{"compound": "AgZn2Al", "space_group": "Pmmm", "method": "DFT-r2SCAN", "absorption cross section per unit volume of a small sphere in water from 400 to 700 nm [μm²/μm³]": 8.8, "absorption cross section per unit volume of a small sphere in water from 700 to 1350 nm [μm²/μm³]": 1.9}
{"compound": "Ca3Rh2Ge7", "space_group": "Cmmm", "method": "DFT-r2SCAN", "absorption cross section per unit volume of a small sphere in water from 400 to 700 nm [μm²/μm³]": 19, "absorption cross section per unit volume of a small sphere in water from 700 to 1350 nm [μm²/μm³]": 5.5}